Task: estimate the rev-vdW-DF2 result for MoOBr3 adsorbed on Si-terminated tetragonal MoSi2(112) (remark: some starts fell apart, so it may be short-lived).
Answer: shortest Mo–Si bond length between adsorbate and surface 2.50 Å, nearest-neighbor distance from adsorbate Mo to surface Mo 3.20 Å, shortest Br–Si bond length between adsorbate and surface 2.38 Å, shortest O–Si bond length between adsorbate and surface 1.73 Å, shortest O–Mo bond length between adsorbate and surface 2.42 Å and longest Mo-Br bond length in the adsorbate 2.90 Å